We ran DFT (LDA) on monoclinic (P21/c) HfO2 with Mg on 3.12% of the cation sites and compensating vacancies on 1.56% of the O sites (stress-free, one quasi-random Hf31MgO63 cell) (remark: not checked against measurements) and found that its ΔE relative to the polar Pca2_1 phase is -49.5 meV per formula unit. We ran HSE06 on r2SCAN+rVV10 geometries on P21/c Hf0.5Zr0.5O2 co-doped with 3.12% La and 3.12% Sc on the cation sublattice, charge-compensated by vacancies on 1.56% of O sites (stress-free, Hf15Zr15LaScO63 SQS supercell, one configuration) (remark: not checked against measurements) and found that its ΔE relative to the polar Pca2_1 phase is -51.9 meV per formula unit. When tetragonal (P42/nmc) HfO2 with Y on 12.5% of the cation sites and compensating vacancies on 3.12% of the O sites, with the dopants filling adjacent cation planes in turn, normal to the polar phase's a axis (Hf28Y4O62 supercell, zero stress) is calculated with DFT-r2SCAN (remark: the same calculation in r2SCAN+rVV10 missed its lab check; the tetragonal cell is distorted, and is tetragonal only on average), the ΔE relative to the polar Pca2_1 phase is -15.8 meV per formula unit. We ran HSE06 on r2SCAN+rVV10 geometries on ZrO2 in the antipolar Pbca phase with Ge substituting on 3.12% of cation sites and uncompensated V_O on 3.12% of O sites (stress-free, Zr31GeO62 SQS supercell, one configuration) (remark: not checked against measurements) and found that its ΔE relative to the polar Pca2_1 phase is 6.5 meV per formula unit. We ran HSE06 on r2SCAN+rVV10 geometries on Hf0.5Zr0.5O2 + 3.12 at.% Mg (cation basis), orthorhombic Pbca, antipolar, with 1.56% of O sites empty to balance the dopant charge (stress-free, Zr16Hf15MgO63 SQS supercell, one configuration) (remark: not checked against measurements) and found that its ΔE relative to the polar Pca2_1 phase is -7.4 meV per formula unit. When monoclinic ZrO2 (P21/c) with uncompensated O vacancies on 1.56% of O sites (Zr32O63 supercell, zero stress) is calculated with DFT-r2SCAN (remark: not checked against measurements), the ΔE relative to the polar Pca2_1 phase is -44.3 meV per formula unit. We ran HSE06 on r2SCAN+rVV10 geometries on Ga,Ta:Hf0.5Zr0.5O2, orthorhombic Pbcn, 12.5% Ga + 12.5% Ta on cation sites (stress-free, Hf12Zr12Ga4Ta4O64 SQS supercell, one configuration) (remark: not checked against measurements) and found that its ΔE relative to the polar Pca2_1 phase is -36.0 meV per formula unit. When antipolar orthorhombic (Pbca) ZrO2 with Ge on 12.5% of the cation sites, with the dopants clustered on neighbouring sites (Zr28Ge4O64 supercell, zero stress) is calculated with DFT-r2SCAN (remark: not checked against measurements), the ΔE relative to the polar Pca2_1 phase is 67.6 meV per formula unit. When HfO2 + 6.25 at.% Sm (cation basis), orthorhombic Pbca, antipolar, with 1.56% of O sites empty to balance the dopant charge (stress-free, Hf30Sm2O63 SQS supercell, one configuration) is calculated with DFT (LDA) (remark: not checked against measurements), the ΔE relative to the polar Pca2_1 phase is -10.6 meV per formula unit. We ran HSE06 on r2SCAN+rVV10 geometries on t-phase ZrO2 (space group P42/nmc) with 3.12 cation% Ga and 3.12 cation% Nb (stress-free, Zr30GaNbO64 SQS supercell, one configuration) (remark: the same calculation in r2SCAN+rVV10 missed its lab check) and found that its ΔE relative to the polar Pca2_1 phase is 13.6 meV per formula unit. When tetragonal (P42/nmc) ZrO2 with La on 6.25% of the cation sites, Y on 6.25% of the cation sites and compensating vacancies on 3.12% of the O sites (stress-free, one quasi-random Zr28La2Y2O62 cell) is calculated with DFT-r2SCAN (remark: the same calculation in r2SCAN+rVV10 missed its lab check; the polar phase is strongly distorted), the ΔE relative to the polar Pca2_1 phase is -25.2 meV per formula unit. When antipolar orthorhombic (Pbca) HfO2 with Al on 12.5% of the cation sites and compensating vacancies on 3.12% of the O sites, with the dopants filling adjacent cation planes in turn, normal to the polar phase's c axis (Hf28Al4O62 supercell, zero stress) is calculated with DFT-PBEsol (remark: not checked against measurements), the ΔE relative to the polar Pca2_1 phase is 11.6 meV per formula unit.